{"formula": "orthorhombic PtNiAlAs", "sg": "No. 31", "xc": "rSCAN", "calculated band gap Eg [eV]": 0.00}
{"formula": "hedenbergite (CaFeSi₂O₆)", "case": "collinear AFM, moments changing sign from one (001) plane to the next", "xc": "HSE06 hybrid DFT", "calculated band gap Eg [eV]": 3.71}
{"formula": "orthorhombic MnFeNi₂", "sg": "No. 65", "case": "(100) plane strained biaxially by +2.4%", "xc": "DFT (PBEsol)", "calculated band gap Eg [eV]": 0.00}
{"formula": "orthorhombic TiWO₅", "sg": "No. 31", "xc": "DFT (PBEsol)", "calculated band gap Eg [eV]": 0.91}
{"formula": "hexagonal ordered AlSe₀.₅S₀.₅", "sg": "No. 187", "xc": "HSE06@PBE", "calculated band gap Eg [eV]": 1.99}
{"formula": "Pb2In", "sg": "I4/mmm", "case": "on the lattice of Hg2In", "xc": "PBE+D3(BJ)", "calculated band gap Eg [eV]": 0.00}
{"formula": "trigonal MgCdSSe", "sg": "No. 156", "case": "(101̄0) plane strained biaxially by +2.4%", "xc": "HSE06@PBE", "calculated band gap Eg [eV]": 1.94}
{"formula": "beta-quartz silicon dioxide", "case": "+1.5% uniaxial strain parallel to [11̄00]", "xc": "DFT (PBEsol)", "calculated band gap Eg [eV]": 5.45, "expt.": "unstrained SiO2 (amorphous, fused silica): band gap = 9.0 eV (298 K)"}